First-principles data

* (101)-oriented alpha-cristobalite SiO$_{2}$ with 4.9 Q3 Si-OH surface sites per nm², band of the antisymmetric C-H stretch of CH3 bonded to C (2 modes per cell) at the reacting site after the step O-MoCl4* + AlEt3 → O-MoEtCl3* + AlEt2Cl (earlier: MoCl5 binds at O-H and loses Cl as HCl), 1.6 nm² cell: r2SCAN+rVV10 (remark: such values missed their lab check in r2SCAN+rVV10; the product may have lower forms) lower end of the band's harmonic frequency range 3083 cm⁻¹, max. harmonic freq. in the band 3108 cm⁻¹
* clean Ge(001)-2×1, band of the antisymmetric Ge-H stretch of GeH3 bonded to Ge (2 modes per cell) at the reacting site after the step GeH4(g) → GeH3* + H* (at the two atoms of one dimer (bare Ge and bare Ge)), 2.6 nm² cell: r2SCAN+rVV10 (remark: the product may have lower forms) lower end of the band's harmonic frequency range 2135 cm⁻¹, max. harmonic freq. in the band 2143 cm⁻¹
* bare (110)-oriented Mo, band of the symmetric stretch of H bonded to Mo and Si (mixed with the antisymmetric stretch of H bonded to Mo and Si; 2 modes per cell) at the reacting site before the step SiH3* → SiH2* + H* (earlier: SiH4 dissociates at its bond to H), 1.1 nm² cell: r2SCAN+rVV10 (remark: such values missed their lab check in r2SCAN+rVV10) lower end of the band's harmonic frequency range 1509 cm⁻¹, max. harmonic freq. in the band 1515 cm⁻¹
* clean Si(111)-2 × 2 bearing adatoms, band of the bend of SiH bonded to three Si (2 modes per cell) at the reacting site after the step AsH3(g) → AsH2* + H* (at an adatom and the nearest rest atom (bare Si and bare Si)), 1.5 nm² cell: r2SCAN+rVV10 (remark: the product may have lower forms) lower end of the band's harmonic frequency range 626 cm⁻¹, max. harmonic freq. in the band 631 cm⁻¹